Computed values

According to r²SCAN ΔSCF on r²SCAN+rVV10 geometries, a surface Si atom (bonded to 3 N, and to C of the adsorbate; 0.2 Å below the adsorbate-free surface's top heavy atom; Si-N 1.72 to 1.81 Å, Si-adsorbate C 1.86 Å) beside reacted SiMe3(NMe2) (split into C4H11NSi (on N and Si), H (on N) and CH3 (on Si)) on bare β-Si₃N₄ (0001) surface (coverage 0.67 per nm²) (remark: its lab check passed, but had no case like this; the surface is metastable, as it has a lower form; other products may be lower) has a Si 2p3/2 core ionization energy (relative to the vacuum level of the surface with no adsorbate, calibrated using one experimental peak) of 107.10 eV, a Si 2p3/2 relative binding energy (substrate line set to zero) of 0.29 eV, an initial-state term of ΔE_B(Si 2p3/2) relative to the substrate line of 0.27 eV and a final-state component of the Si 2p3/2 CLS (referenced to the substrate line) of 0.02 eV.
According to DFT-r2SCAN, a Ga atom (neighbours O at 1.89, 1.94, 1.97 and 1.99 Å; H at 1.64 Å; nearest metal In at 2.97 Å; 1.64 Å from the defect) at an O vacancy holding one H (charge 0; as H on metal; the missing O was bonded to 2 In, 1 Ga and 1 Zn; nearest metals Ga at 2.1 Å, In at 2.2 Å, Zn at 2.3 Å, In at 2.3 Å and Zn at 3.3 Å) in InGaZnO₄ in the amorphous state (remark: not checked against measurements; a learned potential made the glass; the structure isn't a minimum in HSE06; it may ionize in a larger cell; this method's Ga and In couplings were 30 to 70% too small in two measured radicals; the isotropic part lacks core polarization; this form is never the stable one in HSE06) has an A_iso(⁶⁹Ga) of 175 MHz, a ⁶⁹Ga hyperfine tensor principal component with the smallest absolute value of 166 MHz, a ⁶⁹Ga hyperfine tensor eigenvalue of second-largest magnitude of 167 MHz and a largest-magnitude ⁶⁹Ga A-tensor principal component of 193 MHz.
According to DFT-r2SCAN, a gallium-site vacancy neighboring a nitrogen-site vacancy (V_Ga–V_N) in wurtzite GaN (net spin 1 μB at charge -1 and 0 μB at charge -2) (remark: such barriers missed their lab check, and real ones can be far lower) has a classical activation energy for electron capture at charge -1, from the CC diagram of 0.11 eV, a Marcus barrier for conduction-band electron capture by the -1 charge state of 0.22 eV and a non-radiative hole-capture barrier by Marcus theory, starting from charge state -2 of 0.50 eV.
According to LAK on r²SCAN geometries, an O atom (bonded to 1 In and 2 Ga; to 2 Ga without the defect; 2.81 Å from the defect) at an O vacancy (charge 0; the missing O was bonded to 2 In and 2 Ga; nearest metals Ga at 1.5 Å, In at 1.9 Å, In at 2.3 Å, Ga at 2.5 Å and Ga at 3.4 Å) in amorphous indium-gallium oxide (1:2 In:Ga) (remark: such values missed their lab check; a learned potential made the glass) has a ¹⁷O quadrupolar coupling constant C_Q of -4.23 MHz.
According to HSE06 on r²SCAN+rVV10 geometries, bismuth-doped Hf₀.₅Zr₀.₅O₂ in the polar Pca2_1 phase, Bi on 18.8% of cation sites with compensating V_O on 4.69% of O sites (stress-free, one quasi-random Hf13Zr13Bi6O61 cell, uniform polarization reversal with oxygen crossing the cation planes, through Pbcm) has a computed electronic band gap (at the transition state) of 3.20 eV.
According to RPBE ΔSCF on r²SCAN+rVV10 geometries, a C atom (bonded to 3 H and N; one of 8 alike) of intact adsorbed Hf(NMe2)4 on clean Ir(111) (coverage 0.98 per nm²) (remark: its lab check passed, but had no case like this) has a C 1s core-level binding energy (CLBE, Fermi-level reference, aligned to one measured peak) of 284.64 eV.
According to HSE06 (partly with r²SCAN force constants) + T-matrix and Boltzmann transport, a fluorine-on-oxygen substitution (F_O) in c-In₂O₃ (charge +1, no free-carrier scattering, 1e20 defects/cm³) (remark: the same calculation in r2SCAN missed its lab check on dopants that give free carriers; the change in the bonds probably reaches beyond the atoms calculated) has an average defect scattering rate of 0.5 THz phonons from mass contrast alone of 9.8e-06 ns⁻¹, an average defect scattering rate of 1 THz phonons from mass contrast alone of 0.00015 ns⁻¹, an average defect scattering rate of 1.5 THz phonons from mass contrast alone of 0.00073 ns⁻¹, an average defect scattering rate of 2 THz phonons from mass contrast alone of 0.0022 ns⁻¹, an average defect scattering rate of 3 THz phonons from mass contrast alone of 0.0084 ns⁻¹ and an average defect scattering rate of 4 THz phonons from mass contrast alone of 0.010 ns⁻¹.
At the r²SCAN-D4/SMD//B3LYP-D4 with 12 explicit outer waters level, the reaction [In(C₃H₄N₂)(H₂O)₅]³⁺ + C₃H₄N₂ ⇌ [In(C₃H₄N₂)₂(H₂O)₄]³⁺ + H₂O in aqueous solution (ligand, in any protonation state: pyrazole) (remark: the same calculation in ωB97M-V/SMD missed its lab check; the method's mean absolute error on like measurements is 1.9 log units) shows a log10 of the association constant at 25 °C of 1.9.
At the HSE06 ΔSCF on r²SCAN geometries level, a substitutional antimony dopant neighboring an interstitial oxygen atom (Sb_Si–Oᵢ) in diamond cubic Si (charge +1, atom: Si with 1 O at 1.60 Å, 2 Si at 2.31 Å and 1 Sb at 2.55 Å, 1.6 Å from the defect) (remark: such values missed their lab check; one k-point can split like atoms by about 0.3 eV; the frozen core may make Si's shifts 10 to 20% too large) shows a Si 2p BE shift vs. pristine crystal of 1.20 eV.
According to ωB97M-V//ωB97X-D3(BJ), the gas-phase dissociation Hf(CH2SiMe3)Cl3⁻ → HfCl3⁻ + CH2SiMe3 (remark: not checked against measurements) has a dissociation energy at 0 K of 3.09 eV.
At the DFT-r2SCAN level, cubic TaC (space group Fm3̄m) shows a Bader charge of Ta (on the site beside 6 C) of 1.95 e and a Bader charge of C (on the site beside 6 Ta) of -1.95 e.
At the HISS level, an interstitial nitrogen atom (Nᵢ) in baddeleyite-type HfO₂ (net spin 1 μB at charge +2 and 0 μB at charge +1) (remark: such values missed their lab check) shows a vertical emission energy for radiative capture of an electron by the defect in charge state +2 of 1.81 eV and a vertical photoionisation energy for electron release from charge state +1 of 5.95 eV.
At the rev-vdW-DF2//r²SCAN+rVV10 level, the reaction SiMe2(nOct)(NMe2) → C12H28NSi* + H* (by C-H scission; SiMe2(nOct)(NMe2) = (dimethylamino)dimethyl(octyl)silane) on clean Ru(0001) (1.57 nm² cell) (remark: not checked against measurements) shows a reaction energy with the products still adsorbed and the surface annealed, referenced to the separated reactants of -2.38 eV.
At the r²SCAN on HSE06 geometries level, a chlorine-on-oxygen substitution (Cl_O) in monoclinic ZrO₂ (space group P2₁/c) (charge +2, spin 1/2, on the O site with 3 Zr at a mean 2.09 Å, about C1 symmetry, nucleus: Cl with 2 O at 2.40 to 2.60 Å and 4 Zr at 2.45 to 2.95 Å, part of the defect, 2.4 Å from the atom with the most spin) (remark: this charge is never the stable one; the isotropic part lacks core polarization; in a test radical the isotropic part was over 25% off the all-electron value) shows a ³⁵Cl isotropic HFCC of 48.2 MHz and a ³⁵Cl dipolar hyperfine constant T (A∥ = a_iso + 2T) of 33.2 MHz.
At the LAK on r²SCAN geometries level, an In atom (neighbours O at 2.15, 2.18, 2.21, 2.25, 2.25 and 2.25 Å; nearest metal Zn at 2.98 Å; 3.53 Å from the defect) at an O vacancy (charge +1; the missing O was bonded to 2 In and 2 Zn; nearest metals In at 1.8 Å, Zn at 2.0 Å, In at 2.6 Å, Zn at 3.0 Å and Zn at 3.0 Å) in amorphous In-Zn oxide (In:Zn = 1:2) (remark: not checked against measurements; a learned potential made the glass; the isotropic part lacks core polarization; this form is never the stable one in HSE06) shows an isotropic part of the ¹¹⁵In hyperfine tensor of -40.4 MHz, a ¹¹⁵In A-tensor principal value (smallest by absolute value) of -39.2 MHz, a ¹¹⁵In A-tensor principal value (middle by absolute value) of -40.7 MHz and a principal value of A(¹¹⁵In) with the largest magnitude of -41.4 MHz.
At the r²SCAN+rVV10//rev-vdW-DF2 level, adsorbed CHNH on silicon-terminated MoSi₂(101̄1) (hexagonal polymorph) (remark: the same calculation in rev-vdW-DF2 missed its lab check) shows a formation energy referenced to gas-phase CH₄, NH₃ and H₂ of 0.81 eV.